Simulation summary

Crystal & Symmetry & Case & Functional & Remark & Energy of formation [eV/atom] & observed \\
\hline
purple plague (AuAl2) & - & - & HSE06 & doubtful: it includes the strain energy of another functional's geometry & -0.5 & formation enthalpy = -30.2 kcal/mol (298 K) \\
triclinic Ag2AlFeCl6I2 & P1, no. 1 & 1 + 1 superlattice & HSE06 & doubtful: it relaxed to a cell whose proportions differ from the given one's by over 8% & -1.0 & - \\